{"formula": "ordered Ga0.75Al0.25N", "sg": "P3m1, trigonal", "case": "at 5 GPa", "xc": "PBEsol", "change in volume [%]": -2.433}
{"formula": "SnZrHfO6", "sg": "P3m1, trigonal", "case": "at 15 GPa", "xc": "PBE", "change in volume [%]": -5.810}
{"formula": "ReMo3S8", "sg": "P-6m2, hexagonal", "case": "at 1 GPa", "xc": "PBE+D3(BJ)", "change in volume [%]": -1.812}
{"formula": "PbSiCSn", "sg": "P3m1", "case": "at 3 GPa", "xc": "rev-vdW-DF2", "change in volume [%]": -4.791}
{"formula": "Te3SeO12", "sg": "P4/m", "case": "at 5 GPa", "xc": "PBEsol", "change in volume [%]": -3.213}
{"formula": "paraelectric NbLiO3", "case": "at 4.5 GPa", "xc": "PBEsol", "change in volume [%]": -2.735}
{"formula": "RuCoNi2Si8", "sg": "R3m", "case": "at 2 GPa", "xc": "PBEsol", "change in volume [%]": -1.120}
{"formula": "Ag2InTaO5", "sg": "P4mm", "case": "at 15 GPa", "xc": "r2SCAN", "change in volume [%]": -11.14}
{"formula": "Sb2S2Te", "sg": "I4/mmm, tetragonal", "case": "at 4.5 GPa", "xc": "r2SCAN", "change in volume [%]": -7.167}
{"formula": "ordered W0.5Mo0.5Al5", "sg": "P312, trigonal", "case": "at 16 GPa", "xc": "r2SCAN", "change in volume [%]": -9.168}
{"formula": "SnNb2O6", "sg": "P-3m1, trigonal", "case": "at 2 GPa", "xc": "r2SCAN", "change in volume [%]": -1.244}
{"formula": "L10 GaMn", "sg": "P4/mmm, tetragonal", "case": "at 9 GPa", "xc": "PBE", "change in volume [%]": -5.504}